PBEsol (partly with r2SCAN force constants) + T-matrix and Boltzmann transport predicts that Si on the B site in zinc-blende boron monophosphide (F-43m) (+1 charge state, 1 × 10²⁰ defects per cm³, excluding phonon scattering by free carriers) (remark: the same calculation in r2SCAN missed its lab check on dopants that give free carriers) has an average inverse relaxation time for phonon-defect scattering at 1.5 THz of 0.024 ns⁻¹, an average inverse relaxation time for phonon-defect scattering at 2 THz of 0.081 ns⁻¹, an average inverse relaxation time for phonon-defect scattering at 3 THz of 0.48 ns⁻¹, an average inverse relaxation time for phonon-defect scattering at 4 THz of 2.1 ns⁻¹, an average inverse relaxation time for phonon-defect scattering at 6 THz of 79 ns⁻¹ and an average inverse relaxation time for phonon-defect scattering at 8 THz of 99 ns⁻¹.
HSE06 (partly with r2SCAN force constants) + T-matrix and Boltzmann transport predicts that a substitutional B impurity in cubic carbon (Fd-3m) (-1 charge state, 1 × 10²⁰ defects per cm³, excluding phonon scattering by free carriers) (remark: the same calculation in r2SCAN missed its lab check on dopants that give free carriers) has an average inverse relaxation time for phonon-defect scattering at 4 THz of 0.0061 ns⁻¹, an average inverse relaxation time for phonon-defect scattering at 6 THz of 0.031 ns⁻¹, an average inverse relaxation time for phonon-defect scattering at 8 THz of 0.10 ns⁻¹, an average inverse relaxation time for phonon-defect scattering at 12 THz of 0.60 ns⁻¹, an average inverse relaxation time for phonon-defect scattering at 16 THz of 3.9 ns⁻¹ and an average inverse relaxation time for phonon-defect scattering at 24 THz of 9.7 ns⁻¹.
HSE06 (partly with r2SCAN force constants) + T-matrix and Boltzmann transport predicts that Ga on Si's site in 4H-SiC (P63mc) (4H polytype, hexagonal (h) Si site, charge -1, no free-carrier scattering, 1e20 defects/cm³) (remark: the same calculation in r2SCAN missed its lab check on dopants that give free carriers; the defect's scattering is probably a little low; from a small supercell, whose images affect the defect strongly) has an average inverse relaxation time for phonon-defect scattering at 2 THz of 0.21 ns⁻¹, an average inverse relaxation time for phonon-defect scattering at 3 THz of 1.6 ns⁻¹, an average inverse relaxation time for phonon-defect scattering at 4 THz of 9.5 ns⁻¹, an average inverse relaxation time for phonon-defect scattering at 6 THz of 310 ns⁻¹, an average inverse relaxation time for phonon-defect scattering at 8 THz of 85 ns⁻¹ and an average inverse relaxation time for phonon-defect scattering at 12 THz of 70 ns⁻¹.
PBEsol (partly with r2SCAN force constants) + T-matrix and Boltzmann transport predicts that interstitial O in zinc-blende GaAs (F-43m) (charge -2, no free-carrier scattering, 1e20 defects/cm³) (remark: the same calculation in r2SCAN missed its lab check on dopants that give free carriers; the defect's scattering is probably a little low) has an average inverse relaxation time for phonon-defect scattering at 0.5 THz of 0.079 ns⁻¹, an average inverse relaxation time for phonon-defect scattering at 1 THz of 1.6 ns⁻¹, an average inverse relaxation time for phonon-defect scattering at 1.5 THz of 19 ns⁻¹, an average inverse relaxation time for phonon-defect scattering at 2 THz of 86 ns⁻¹, an average inverse relaxation time for phonon-defect scattering at 3 THz of 56 ns⁻¹ and an average inverse relaxation time for phonon-defect scattering at 4 THz of 59 ns⁻¹.